Within GGA-PBE, Zn$_\text{Al}$ in Al$_{2}$CaGe$_{2}$ in #164 (site fraction 1/12) is found to have a substitutional energy of 0.22 eV. Bi$_\text{Pb}$ in CdPbS$_{2}$ in #166 (site fraction 1/7) was studied in PET-MAD-S 1.6 (machine-learned potential), where its substitutional energy equals 0.85 eV. Within DFT-LDA, Ta$_\text{Ir}$ (site 1 of 2) in Ir$_{3}$O$_{8}$W in #71 (site fraction 1/6) (remark: doubtful: it includes the strain energy of another functional's geometry) is found to have a substitutional energy of -5.82 eV. Zn$_\text{Cd}$ in CdGeLi$_{2}$Se$_{4}$ in #121 (site fraction 1/5) was studied in r²SCAN, where its substitutional energy equals 0.01 eV. Within PBE+D4, Zn$_\text{Mg}$ in F$_{2}$Mg in #74 (site fraction 1/8) (remark: doubtful: it includes the strain energy of another functional's geometry) is found to have a substitutional energy of 3.51 eV. Mg$_\text{Al}$ (site 2 of 2) in Al$_{2}$GaInO$_{6}$ in #146 (site fraction 1/8) was studied in MACE-MPA-0 (machine-learned potential), where its substitutional energy equals 1.99 eV. Sn$_\text{Al}$ in AgAlSb$_{2}$Te$_{5}$ in #156 (site fraction 1/4) was studied in r2SCAN+rVV10, where its substitutional energy equals 0.37 eV. Within DFT-LDA, Sb$_\text{Sn}$ (3-fold site) in S$_{4}$SiSn$_{2}$ in #14 (site fraction 1/8) (remark: doubtful: it includes the strain energy of another functional's geometry) is found to have a substitutional energy of 1.29 eV. Sn$_\text{P}$ in CaCd$_{2}$P$_{2}$ in #164 (site fraction 1/12) was studied in DFT-LDA, where its substitutional energy equals 1.61 eV. Within PET-OMat-S (machine-learned potential), Au$_\text{Pb}$ in α-F$_{2}$Pb (site fraction 1/8) is found to have a substitutional energy of 5.00 eV. I substituting for Te in TaMoS2Te2 in P-6m2 (1 in 8) was studied in DFT-LDA (remark: doubtful: it includes the strain energy of another functional's geometry), where its substitutional energy equals -0.40 eV. Within MACE-MPA-0 (machine-learned potential), a vanadium substitutional on hafnium in HfN$_{2}$Ti in #123 (site fraction 1/8) is found to have a substitutional energy of 1.33 eV.